Calculated properties

Ca2Ta2O7 (100) covered by GaP (100), fit 2 was studied in r2SCAN+rVV10, where its shortest film–substrate distance equals 1.85 Å and its interfacial dipole energy equals -0.341 eV.
chalcopyrite BeGeAs2 was studied in G₀W₀@r2SCAN (with r2SCAN's spin-orbit coupling added), where its theoretical minimum direct gap minus fundamental gap from G0W0 with spin-orbit coupling equals 0.37 eV.
Within r2SCAN+rVV10 with HSE06 band edges, a TiN (100) contact on CdF2 (110), fit 2 (remark: this method failed a lab check: a barrier's change between two metals on one substrate) is found to have a Φ_Bn of 0.0308 eV and a Φ_Bp of 5.19 eV.
the InP1−xSbx (x = 0.9375)/MgTe heterojunction, pseudomorphic on MgTe(110) was studied in HSE06 with spin–orbit coupling (remark: this method failed a lab check: barrier for electrons), where its conduction band step from the first layer to the second layer equals 1.38 eV.
Within r²SCAN, a Sc contact to Ge (111) is found to have an energy per unit interface area of -3.54 J/m^2.
the KCl (110)/Ga2AsP (112) [zincblende (110)] interface was studied in r2SCAN+rVV10 with HSE06 band edges, where its valence band step from the substrate to the film equals -2.97 eV and its conduction band step from the substrate to the film equals 1.87 eV.
Within r2SCAN with hybrid band edges, amorphous Tb2O3 on 4H-SiC (remark: a learned potential made the glass; this method failed a lab check: barrier for electrons; 4f levels left out) is found to have a conduction-band offset ΔE_c (barrier for electrons) of -0.404 eV.
P63/mmc AgCoO2(10-10) on F-43m AlAs(110) was studied in r2SCAN+rVV10, where its work of separation equals 1.22 J/m^2, its shortest film–substrate distance equals 1.80 Å and its interfacial dipole energy equals -0.0794 eV.
Within r2SCAN+rVV10, monoclinic Sc4SiTe3 [No. 13] is found to have a magnetic moment of 0.0 μB/atom.
MgS (100) covered by Gd2O3 (110) was studied in r2SCAN+rVV10, where its work of separation equals 1.24 J/m^2, its shortest film–substrate distance equals 2.04 Å and its interfacial dipole energy equals -2.36 eV.
Within r2SCAN with hybrid band edges, a-TiO2/GaN (remark: a learned potential made the glass; this method failed a lab check: barrier for electrons) is found to have a conduction-band offset ΔE_c (barrier for electrons) of 0.583 eV. Experiment gives the interface of GaN with TiO2 a conduction band offset of 0.34 eV (GaN's edge is the higher, oxidised Ti film, XPS).
Within r2SCAN+rVV10, the As (0001)/1L-MoSi2N4 contact is found to have a rigid work of separation of 0.262 J/m^2, a vertical distance between the monolayer and the surface of 3.43 Å, a WF of the contact of 4.58 eV and a shift of the vacuum level caused by the 2D overlayer of -0.211 eV.